| Formula | Case | Method | Remark | Result |
|---|---|---|---|---|
| the reaction Ti(N(CH3)2)2Cl2* → Ti(N(CH3)2)2Cl* + Cl* on Al-terminated Al3Ti(110) precovered with 7.1 CH3 per nm² | 1.4 nm² cell | RPBE//rev-vdW-DF2 | an adsorbed state may be short-lived; the layer has a lower arrangement that the search missed; the layer rearranges into a higher form than its reference, and a lower one may exist; the search may have missed a lower arrangement of the layer; the layer is metastable; only an estimate, as no saddle converged; the reactant is unbound in this method, so this means little | activation energy (Ea) relative to the adsorbed reactant state 1.77 eV |
| Fe dissolved interstitially in a-SiCN:H with 39% H | q = +3, average of the lowest-energy sites of the cells | r2SCAN meta-GGA | this method missed its lab check; the glass is a bond-switching model; charge or spin leaves the guest in some cells; an electronic state is unsure | shortest interatomic distance from Fe 1.88 Å |